{"formula": "NaBH3", "sg": "P-1", "case": "neutral B interstitial, 60-atom cell, from the pure elements", "xc": "PBEsol", "ΔEf [eV]": 3.07}
{"formula": "TiTa2W8", "sg": "C2/m", "xc": "EAM (force field)", "bulk modulus B0 [GPa]": 254}
{"formula": "K2 O8 S1 Se1", "sg": "No. 1", "xc": "PBEsol", "calculated bandgap [eV]": 3.42}
{"formula": "Al4 Co2 Nb1 Ru3", "sg": "No. 99", "case": "(110) face, 8.5 Å thick film", "xc": "r2SCAN", "workfunction [eV]": 4.64}
{"formula": "Mn1 O8 Sb2 Sn1", "sg": "No. 65", "case": "Sn_Sb^{×}, supercell size: 24 atoms, reference: pure elements", "xc": "r2SCAN", "remark": "not the ground state; doubtful", "ΔEf [eV]": -1.18}
{"formula": "Au5 Cu3 Sn8", "sg": "No. 156", "xc": "SOGGA", "DOS within ~0.4 eV of EF [states/eV per atom]": 0.349}
{"formula": "Ba2 H2 Se1", "sg": "No. 164", "case": "(10-11) face, 6.9 Å thick film", "xc": "r2SCAN", "CBM depth below vacuum [eV]": 1.26}
{"formula": "Al4 Rh1 Ru3", "sg": "No. 123", "case": "(110) face, 8.4 Å thick film", "xc": "MACE-MPA-0 (machine-learned potential)", "surface energy [J/m^2]": 2.25}
{"formula": "Mo1 Sb1 Ti2", "sg": "No. 123", "case": "Ag_Ti, 1/16 substitution", "xc": "HSE06", "DOS within ~0.4 eV of EF [states/eV per atom]": 0.494}
{"formula": "Li2IrI2Br4", "sg": "C2/m", "xc": "r2SCAN+D3(BJ)", "average distance from Br to its 3 nearest neighbors [Å]": 2.608, "average distance from I to its 3 nearest neighbors [Å]": 2.829}
{"formula": "In5 O9 Y1", "sg": "No. 8", "xc": "SevenNet-l3i5 (machine-learned potential)", "highest Gamma-point phonon wavenumber of the calculated cell [cm-1]": 597.5}
{"formula": "Cr8Sn", "sg": "I4/mmm", "xc": "PET-OMat-S (machine-learned potential)", "bulk modulus B0 [GPa]": 132}
{"formula": "Al1 C2 Fe2 Ga1 La4", "sg": "No. 139", "xc": "HSE06", "DOS within ~0.4 eV of EF [states/eV per atom]": 0.556, "degree of spin polarisation around EF [%]": 15.25, "largest atomic spin magnetic moment [Bohr magnetons]": 2.858}
{"formula": "Cs3 I6 La1", "sg": "No. 84", "case": "K_Cs (next to 2 Cs and 8 I), 1/12 substitution", "xc": "HSE06", "calculated maximum bandgap in the neighbourhood of the Fermi energy [eV]": 4.343, "calculated energy separation between the highest filled and lowest empty states [eV]": 4.343}
{"formula": "As1 Cu3 S4", "sg": "No. 215", "case": "Ti_Cu, 1/12 substitution", "xc": "r2SCAN", "remark": "doubtful: the average over energy may be far from the value at the Fermi level itself, and can even change the other way", "DOS within ~0.4 eV of EF [states/eV per atom]": 0.360}
{"formula": "Ga2 Mg2 S2 Se3", "case": "Cl_S in a sheet, 25% Cl doping", "xc": "r2SCAN+D3(BJ)", "calculated energy separation between the highest filled and lowest empty states [eV]": 0.000}